{"formula": "Pd2CuBi", "sg": "P4/mmm", "xc": "r²SCAN", "unscreened plasma energy of free electrons [eV]": 5.25, "least unscreened plasma energy over polarisations [eV]": 4.79, "lowest plasmon [eV]": 11.62, "plasmonic quality −ε1/ε2 at 633 nm": 0.46, "sunlight absorbed by an opaque piece [%]": 34, "daylight through a 10 nm film [%]": 23}
{"formula": "Nb2W5Mo5", "sg": "C2/m", "xc": "r²SCAN", "unscreened plasma energy of free electrons [eV]": 6.88, "least unscreened plasma energy over polarisations [eV]": 6.73, "lowest plasmon [eV]": 10.85, "plasmonic quality −ε1/ε2 at 633 nm": 0.04, "sunlight absorbed by an opaque piece [%]": 35, "daylight through a 10 nm film [%]": 17}
{"formula": "SnTa3S6", "sg": "P63/mcm", "xc": "r²SCAN", "unscreened plasma energy of free electrons [eV]": 2.37, "least unscreened plasma energy over polarisations [eV]": 0.66, "lowest plasmon [eV]": 20.58, "interband onset [eV]": 0.40, "sunlight absorbed by an opaque piece [%]": 67, "daylight through a 10 nm film [%]": 46}
{"formula": "intermetallic BaSrZnGa", "sg": "#216", "xc": "r²SCAN", "unscreened plasma energy of free electrons [eV]": 4.26, "lowest plasmon [eV]": 9.32, "plasmonic quality −ε1/ε2 at 633 nm": 0.43, "sunlight absorbed by an opaque piece [%]": 36, "daylight through a 10 nm film [%]": 29, "mean interband ε2 from 800 to 2500 nm": 30}
{"formula": "CsNiS (cesium nickel sulfide)", "sg": "#12", "xc": "r²SCAN+rVV10", "unscreened plasma energy of free electrons [eV]": 2.43, "least unscreened plasma energy over polarisations [eV]": 0.16, "lowest plasmon [eV]": 1.88, "interband onset [eV]": 0.41, "width of clear window above plasmon [eV]": 0.15, "sunlight absorbed by an opaque piece [%]": 71}
{"formula": "intermetallic Yb3Zn11", "sg": "#71", "xc": "r²SCAN", "unscreened plasma energy of free electrons [eV]": 3.82, "least unscreened plasma energy over polarisations [eV]": 3.46, "lowest plasmon [eV]": 12.72, "plasmonic quality −ε1/ε2 at 633 nm": 0.72, "sunlight absorbed by an opaque piece [%]": 31, "daylight through a 10 nm film [%]": 23}
{"formula": "BaRhBi", "sg": "C2/m", "xc": "r²SCAN+rVV10", "unscreened plasma energy of free electrons [eV]": 2.38, "least unscreened plasma energy over polarisations [eV]": 2.01, "lowest plasmon [eV]": 10.53, "sunlight absorbed by an opaque piece [%]": 53, "daylight through a 10 nm film [%]": 41, "width of hyperbolic range [eV]": 0.00}
{"formula": "Sr2Cu3ZnSb4 (strontium copper zinc antimonide)", "sg": "#115", "xc": "r²SCAN", "unscreened plasma energy of free electrons [eV]": 4.62, "least unscreened plasma energy over polarisations [eV]": 0.70, "lowest plasmon [eV]": 13.19, "sunlight absorbed by an opaque piece [%]": 49, "daylight through a 10 nm film [%]": 27, "width of hyperbolic range [eV]": 0.92}
{"formula": "intermetallic Mg2NiAu4", "sg": "#139", "xc": "r²SCAN", "unscreened plasma energy of free electrons [eV]": 4.08, "least unscreened plasma energy over polarisations [eV]": 3.45, "lowest plasmon [eV]": 8.73, "plasmonic quality −ε1/ε2 at 633 nm": 0.40, "sunlight absorbed by an opaque piece [%]": 31, "daylight through a 10 nm film [%]": 18}
{"formula": "intermetallic Sr4IrAu", "sg": "#123", "xc": "r²SCAN", "unscreened plasma energy of free electrons [eV]": 1.61, "least unscreened plasma energy over polarisations [eV]": 1.53, "lowest plasmon [eV]": 9.67, "plasmonic quality −ε1/ε2 at 633 nm": 0.63, "sunlight absorbed by an opaque piece [%]": 44, "daylight through a 10 nm film [%]": 41}
{"formula": "Nb4ZnInC2 (niobium zinc indium carbide)", "sg": "#187", "xc": "r²SCAN", "unscreened plasma energy of free electrons [eV]": 3.35, "least unscreened plasma energy over polarisations [eV]": 2.85, "lowest plasmon [eV]": 17.70, "sunlight absorbed by an opaque piece [%]": 46, "daylight through a 10 nm film [%]": 26, "width of hyperbolic range [eV]": 0.00}
{"formula": "intermetallic HfNi4Al8", "sg": "#139", "xc": "r²SCAN", "unscreened plasma energy of free electrons [eV]": 4.17, "lowest plasmon [eV]": 18.34, "plasmonic quality −ε1/ε2 at 633 nm": 0.10, "sunlight absorbed by an opaque piece [%]": 40, "daylight through a 10 nm film [%]": 25, "width of hyperbolic range [eV]": 0.00}